Simulation summary

In2Ga2STe3 (R3m), (11-20) surface, 4.1 Å film by HISS → ionization potential 5.68 eV
Sn3PtS4Se4 (Pm), neutral S vacancy (site 1 of 4), 24-atom cell, from the pure elements by GGA-PBEsol (remark: doubtful: it includes the strain energy of another functional's geometry) → defect formation energy 1.28 eV
Ba₂P (Fd3̄m), (001) surface, 9.8 Å thick film by PBEsol+D3(BJ)-ATM → work function 2.29 eV
TaZn8 (I4/mmm), (100) surface, 8.2 Å film by GGA-PBEsol → density of states within about 0.2 eV of the Fermi level 0.461 states/eV per atom
ordered Mg₀.₈Zn₀.₂Cu (P4/mmm) by SevenNet-0 (machine-learned potential) (remark: without LO-TO splitting) → top optical phonon 272 cm⁻¹
AlVO₄ (Cmcm) by GGA-PBEsol → mean electronic relative permittivity 4.142, long-wavelength refractive index (mean over directions) 2.035
ScSeS (P21) by r2SCAN+D3(BJ)-ATM (remark: doubtful: the cell's symmetry or starting geometry may have kept it from a lower structure) → density of states within about 0.2 eV of the Fermi level 0.000 states/eV per atom
Ti₄ZnInN₂ (P6̄m2), C replacing N (C_N), 1 out of 8 by r2SCAN+D3(BJ)-ATM → density of states within about 0.4 eV of the Fermi level 0.432 states/eV per atom
Pt₆AuGa (P4/mmm), Ag replacing Au (Ag_Au), 1 out of 4 by r²SCAN → lattice constant a 3.949 Å, lattice constant c 7.875 Å, mean distance from the doped site to its 12 nearest neighbours 2.824 Å, change in volume per atom -0.124 %
Ag₂CrO₂ (P3̄m1), neutral Ag antisite on the Cr site (Ag_Cr), simulation box of 35 atoms by HSE → density of states within about 0.4 eV of the Fermi level 0.146 states/eV per atom, spin polarisation near the Fermi level 65.55 %, net spin moment of the cell 14.64 μB, largest spin moment on one atom 2.439 μB
cubic Laves phase PuRh₂, neutral Rh vacancy defect (Vac_Rh), simulation box of 24 atoms by GGA-PBEsol → mean outward shift of the defect site's first shell of neighbours -0.066 Å, largest shift of a host atom 0.071 Å
BaZnGe, (112̄0)-oriented film, approximately 9 Å thick by r2SCAN-L → electron affinity 2.81 eV
InAl₂B₂As₅ (R3m) by GGA-PBEsol (remark: without LO-TO splitting) → top optical phonon 624 cm⁻¹
YIrBi (P6̄2m), (101̄0) surface, 19.7 Å thick film by vdW-DF-cx → density of states within about 0.2 eV of the Fermi level 0.564 states/eV per atom
ScCu₃Ga₂ (P6₃/mmc), (101̄0) surface, 3.6 Å thick film by SOGGA → work function 4.22 eV
Mn2ZrGe2 (I4/mmm) by PET-OMat-S (machine-learned potential) → bulk modulus 133 GPa
Ta₅Sb₄ (I4/m), (001) surface, 7.0 Å thick film by r²SCAN → mean distance to the nearest neighbour 2.764 Å, distance between the film's outermost nuclei 6.085 Å, shortest distance between two atoms 2.747 Å
Tl₂SeSO₄F₂ (Pm) by SevenNet-0 (machine-learned potential) → volume 21.8 Å³ per atom
Ni2Nb4S8Te3Se (P1) by GGA-PBEsol (remark: doubtful: it includes the strain energy of another functional's geometry) → energy of formation -0.78 eV per atom
Nb₃CN₂ (P6̄m2), O replacing N (O_N) (site 2 of 3), 1 out of 16 by HSE (remark: doubtful: it includes the strain energy of another functional's geometry) → substitution energy -1.89 eV
Nb8AsP7 (Amm2) by r²SCAN → lattice constant a 3.347 Å, lattice constant b 6.723 Å, lattice constant c 22.99 Å
Fe₂AlGe (Pm3̄m), neutral He at an interstitial site (Heᵢ), 32 atoms per supercell, pure elements as reference by r2SCAN+rVV10 (remark: doubtful: it includes the strain energy of another functional's geometry) → defect formation energy 4.60 eV
zinc-blende Si₀.₅Ge₀.₅ (F4̄3m), Zn replacing Si (Zn_Si), 1 out of 27 by r²SCAN (remark: doubtful: the moment doesn't fit the electron count, so bands are partly filled on this k-mesh) → net spin moment of the cell 0.750 μB, largest spin moment on one atom 0.056 μB
Cd₂Zn₃SSe₄ (C2), (100) surface, 9.1 Å thick film by HISS → electron affinity 4.05 eV